Calculated properties

DFT-r2SCAN gives BaCu4Al4 (space group No. 139) a D_calc of 5.35 g/cm^3, a decomposition energy (negative if stable) of 112 meV/atom, a cohesive energy (E_coh) of 3.74 eV/atom and a Fermi-level density of states of 0.35 per eV per atom.